compound & symmetry & system & functional & result \\
\hline
Ir & Fm-3m, no. 225 & O-S pair (O off-centre on a vacant Ir site and S off-centre on a vacant Ir site), 108-atom supercell, d(O–S) = 2.82 Å, site separation 2.72 Å, no common host neighbours, O coordinated by 3 Ir, S by 4 Ir & r²SCAN & V_rel(pair) − ΣV_rel(isolated defects) -0.7 Å3; maximum displacement d_max of the host atoms 0.13 Å; QTAIM atomic charge q(O) -0.81 e; closest O-Ir contact 1.99 Å; distance of the oxygen atom from its nominal lattice position 1.18 Å; QTAIM atomic charge q(S) -0.21 e \\
Ru & P6₃/mmc, no. 194 & Mn-H pair (Mn on Ru's site and interstitial H), 3.55 Å pair in a 96-site cell, 2 host atoms common to both first shells, H–Ru coordination number 6 & r²SCAN & V_rel(pair) − ΣV_rel(isolated defects) -0.1 Å3; maximum displacement d_max of the host atoms 0.04 Å; QTAIM atomic charge q(Mn) 0.69 e; closest Mn-Ru contact 2.64 Å; distance of the manganese atom from its nominal lattice position 0.00 Å; QTAIM atomic charge q(H) -0.20 e \\
RuAl & Pm-3m & Cu-Cu pair (Cu on Ru's site), CsCl type structure, 108-site supercell, 4.21 Å apart, on lattice sites 4.22 Å apart, sharing 4 host neighbours & r²SCAN & V_rel(pair) − ΣV_rel(isolated defects) -0.2 Å3; maximum displacement d_max of the host atoms 0.10 Å; QTAIM atomic charge q(Cu) -0.73 e; closest Cu-Al contact 2.63 Å; distance of the copper atom from its nominal lattice position 0.00 Å \\
Mo & Im-3m, no. 229 & B-O pair (interstitial B and interstitial O), 108-site cell, d(B–O) = 2.92 Å, 1 host neighbor in common, CN(B–Mo) = 6, CN(O–Mo) = 5 & r²SCAN & V_rel(pair) − ΣV_rel(isolated defects) -0.5 Å3; maximum displacement d_max of the host atoms 0.45 Å; QTAIM atomic charge q(B) -1.00 e; closest B-Mo contact 2.01 Å; QTAIM atomic charge q(O) -1.25 e; closest O-Mo contact 1.96 Å \\
Cu & Fm-3m, no. 225 & Ni-S pair (Ni on Cu's site and S on Cu's site), 2.21 Å pair in a 108-site cell, parent sites 2.53 Å apart, 4 host atoms common to both first shells & r²SCAN & V_rel(pair) − ΣV_rel(isolated defects) 0.2 Å3; maximum displacement d_max of the host atoms 0.06 Å; QTAIM atomic charge q(Ni) 0.02 e; closest Ni-Cu contact 2.52 Å; distance of the nickel atom from its nominal lattice position 0.00 Å; QTAIM atomic charge q(S) -0.72 e \\